compound, symmetry, theory, remark, result
Nb5TiN6, "R32, #155", SevenNet-l3i5 (machine-learned potential), -, shear modulus (Hill average) 168.2 GPa; Young's modulus (Hill average) 423.3 GPa; elastic constant C11 496.4 GPa; elastic constant C12 219.4 GPa; elastic constant C13 112.9 GPa; elastic constant C33 759.0 GPa
Cu2InGaSe2S2, Fmm2, PET-OMat-S (machine-learned potential), -, shear modulus (Hill average) 26.50 GPa; Young's modulus (Hill average) 69.69 GPa; highest zone-centre vibration of the computed cell 304.9 cm⁻¹; energy of mixing from Cu2InGaS4 and Cu2InGaSe4 in the I-42m structure 6.728 meV/atom; Poisson's ratio (Hill average) 0.315; longitudinal speed of sound in a polycrystal 4.421 km/s
tetraarsenic triselenide, "R-3m, #166", LDA, doubtful: it relaxed to a cell whose proportions differ from the given one's by over 8%, shear modulus (Hill average) 37.76 GPa; Young's modulus (Hill average) 93.96 GPa; elastic constant C11 130.9 GPa; elastic constant C12 43.99 GPa; elastic constant C13 40.18 GPa; elastic constant C33 68.86 GPa
Zr2PbBa3O9, "P-3m1, #164", MACE-MPA-0 (machine-learned potential), -, shear modulus (Hill average) 71.85 GPa; Young's modulus (Hill average) 182.5 GPa; elastic constant C11 225.9 GPa; elastic constant C12 83.29 GPa; elastic constant C13 87.96 GPa; elastic constant C33 221.3 GPa
GaPtYSc, "Amm2, #38", PET-OMAD-S (machine-learned potential), -, shear modulus (Hill average) 28.15 GPa; Young's modulus (Hill average) 75.70 GPa; Poisson's ratio (Hill average) 0.345; longitudinal speed of sound in a polycrystal 3.833 km/s; transverse speed of sound in a polycrystal 1.865 km/s; elastic Debye temperature 228.1 K
SnPdNi2, "P4/mmm, #123", PET-OMAD-S (machine-learned potential), -, shear modulus (Hill average) 71.77 GPa; Young's modulus (Hill average) 188.8 GPa; highest zone-centre vibration of the computed cell 255.8 cm⁻¹; Poisson's ratio (Hill average) 0.316; longitudinal speed of sound in a polycrystal 5.040 km/s; transverse speed of sound in a polycrystal 2.616 km/s
Rb2LiAlH6, P-3m1, PET-MAD-S 1.6 (machine-learned potential), -, shear modulus (Hill average) 11.37 GPa; Young's modulus (Hill average) 28.06 GPa; elastic constant C11 39.02 GPa; elastic constant C12 11.44 GPa; elastic constant C13 -1.75 GPa; elastic constant C33 65.39 GPa
InBa3O, "Pm-3m, #221", PET-OMAD-S (machine-learned potential), -, shear modulus (Hill average) 15.69 GPa; Young's modulus (Hill average) 40.65 GPa; elastic constant C11 49.65 GPa; elastic constant C12 24.82 GPa; elastic constant C44 18.35 GPa; Poisson's ratio (Hill average) 0.295
NbLuYAsO8, "I-4m2, #119", PET-OMAD-S (machine-learned potential), -, shear modulus (Hill average) 39.33 GPa; Young's modulus (Hill average) 106.4 GPa; elastic constant C11 190.1 GPa; elastic constant C12 60.10 GPa; elastic constant C13 84.53 GPa; elastic constant C33 263.1 GPa
ZrSc2N, "Immm, #71", PET-OMAD-S (machine-learned potential), -, shear modulus (Hill average) 41.97 GPa; Young's modulus (Hill average) 109.8 GPa; Poisson's ratio (Hill average) 0.308; longitudinal speed of sound in a polycrystal 5.729 km/s; transverse speed of sound in a polycrystal 3.020 km/s; elastic Debye temperature 386.4 K
GaSc5N6, "P2/m, #10", PBEsol, -, shear modulus (Hill average) 143.1 GPa; Young's modulus (Hill average) 350.5 GPa; Poisson's ratio (Hill average) 0.225; longitudinal speed of sound in a polycrystal 9.170 km/s; transverse speed of sound in a polycrystal 5.466 km/s
Zn2Cu2SrBa, "P-3m1, #164", HSE06, -, shear modulus (Hill average) 4.87 GPa; Young's modulus (Hill average) 13.93 GPa; elastic constant C11 44.78 GPa; elastic constant C12 40.82 GPa; elastic constant C13 23.78 GPa; elastic constant C33 39.83 GPa